Calculated properties

[DFT-r2SCAN] Mg14AlCr3O6(CO3)14 (space group R3, #146): bulk modulus B = 117 GPa
[DFT-r2SCAN] TcPd5 (space group C2/m, #12): shear modulus = 68 GPa, Young's modulus (Y) = 183 GPa